DFT results

Task: estimate the r2SCAN+rVV10 result for YBeGe (No. 194).
Answer: formation energy -0.78 eV per atom

Q: What does r2SCAN+rVV10 give for Zn4In3Al5Se16 (No. 81)?
A: The net magnetic moment is 0.00 μB per atom.

Task: estimate the DFT (r2SCAN) result for Ti2CuHg (P4mm).
Answer: net magnetic moment 0.00 μB per atom

Task: estimate the r2SCAN+rVV10 result for LiCu4Cl5 (No. 82).
Answer: net magnetic moment 0.00 μB per atom

Task: estimate the DFT (r2SCAN) result for a (110)-oriented gold surface.
Answer: work function 5.01 eV
When it is measured, the work function is 5.2 eV (fcc, single crystal, (110) face).

Q: What does VASP (PBEsol with hybrid band edges) give for GaSe doped to 10^18.1 cm⁻³ with cadmium, grown at 900 °C in 10^−2 bar of hydrogen with the anion chemical potential a fraction 1 of the way from the anion-poor to the anion-rich limit, and subsequently annealed at 575 °C?
A: The log10 of the holes per cm³ is 16.64, the acceptor level is 0.177 eV, the log10 of the solubility per cm³ is 17.95 and the supersaturation is 0.0650 eV.

Q: What does r2SCAN+rVV10 give for Sr3Cu2P2Se (No. 166)?
A: The net magnetic moment is 0.00 μB per atom.

Task: estimate the HSE (33% exact exchange) result for cubic GaN, doped with 10^15.2 cm⁻³ Mg, grown at 850 °C with anion share 1 and 10^−2 bar of hydrogen, annealed at 800 °C (remark: hydrogen from H2 or its compound with the anion, whichever gives it the lower chemical potential).
Answer: acceptor level 0.351 eV

Task: estimate the HSE (25% exact exchange in Si, 33% in Ge) defect energies with mass action result for Ge, doped with 10^20.07 cm⁻³ Ga, grown at 800 °C (remark: an upper limit).
Answer: log10 of the compensating charge per cm³ 12

Q: What does r2SCAN+U give for Rb3FeO4 (No. 42)?
A: The volume is 19.6 Å³ per atom.

Task: estimate the DFT (r2SCAN) result for PuNiAl (No. 189).
Answer: net magnetic moment 0.00 μB per atom

Q: What does hybrid DFT (HSE06) give for double perovskite barium magnesium tungstate (No. 225)?
A: The calculated least direct gap is 4.39 eV.